First-principles data

Formula & Space group & System & Functional & Remark & Result \\
\hline
hexagonal TaRu$_{3}$ & P6$_{3}$/mmc & (0001) face, slab thickness = 4.3 Å & PET-MAD-S 1.6 (machine-learned potential) & - & specific surface energy 2.41 J/m² \\
monoclinic ordered Hf$_{0.75}$Zr$_{0.25}$O$_{2}$ & Pm & $\mathrm{P_{O}}$ defect (site 2 of 8), 1 of 16 replaced & r²SCAN & - & length of lattice vector a 5.681 Å; b-axis lattice constant 3.353 Å; lattice parameter c 6.603 Å; average of the 3 shortest interatomic distances from the doping site 2.507 Å; ΔV/V (per-atom volumes) 5.243 % \\
rhombohedral K$_{4}$PtP$_{2}$ & R-3m & neutral $\mathrm{V_{P}}$ defect, 28-atom supercell, referenced to the pure elements & GGA-PBEsol & - & E$_{form}$ 1.84 eV \\
Mo2Al & P-3m1 & - & HSE & - & electronic density of states near the Fermi level (within about 0.4 eV) 0.389 states/eV per atom \\
hexagonal CaSO$_{4}$ & P6$_{4}$22 & - & HSE & - & calculated max. energy gap near E$_{F}$ 7.624 eV; calculated highest occupied to lowest unoccupied eigenvalue gap 7.624 eV \\
rhombohedral La$_{2}$PbSnO$_{6}$ & R3 & $\mathrm{N_{O}}$ defect (3-fold site), 1 of 24 replaced & r²SCAN+rVV10 & - & substitution energy 4.69 eV \\
monoclinic Sc$_{4}$BiS$_{2}$ & P2$_{1}$/m & $\mathrm{Sn_{Bi}}$ defect, 1 of 4 replaced & r²SCAN & - & length of lattice vector a 3.841 Å; b-axis lattice constant 12.44 Å; lattice parameter c 6.386 Å; average of the 8 shortest interatomic distances from the doping site 3.022 Å; ΔV/V (per-atom volumes) -0.295 % \\
monoclinic Pd$_{3}$PtSi$_{4}$ & Pm & - & HISS & - & cell volume per atom 14.6 Å³ per atom \\
trigonal Ta$_{2}$NbWS$_{8}$ & P3m1 & neutral $\mathrm{V_{Nb}}$ defect, 48-atom supercell, referenced to the pure elements & HSE & doubtful: it includes the strain energy of another functional's geometry & E$_{form}$ 6.46 eV \\
tetragonal Ag$_{2}$CuSbTe$_{4}$ & I-42m & $\mathrm{Mg_{Cu}}$ defect, 1 of 5 replaced & AM05 & - & electronic density of states near the Fermi level (within about 0.4 eV) 0.452 states/eV per atom \\
monoclinic FeIr$_{2}$ & C2/c & neutral $\mathrm{C_{i}}$ defect, 48-atom host supercell & GGA-PBEsol & - & electronic density of states near the Fermi level (within about 0.4 eV) 1.125 states/eV per atom; cell spin magnetic moment 0.000 Bohr magnetons; largest single-site spin moment (m$_{max}$) 1.943 Bohr magnetons \\
orthorhombic ordered Ge$_{0.0625}$Si$_{0.9375}$ & Pmm2 & neutral $\mathrm{Si_{i}}$ defect, 32-atom supercell, Si-rich conditions & GGA-PBEsol & doubtful & E$_{form}$ 3.17 eV \\